First-principles data

According to rev-vdW-DF2, the transition state for diffusion of H into the Si-terminated MnP-type RhSi(011) surface (axes b < a < c, the most weakly bound atom of an adsorbed layer of 10.1 H atoms/nm² (8 per cell), with the others left on the surface, between its most stable site up to 2.15 Å deep and that 2.15 to 4.3 Å deep) has a h_H above the clean-surface top atomic plane of -4.12 Å, a nearest H–Rh separation of 1.62 Å, a nearest H–Si separation of 1.93 Å, a distance d_H–H to the nearest neighbouring H of the overlayer of 5.98 Å and a net Bader charge of H of -0.10 e.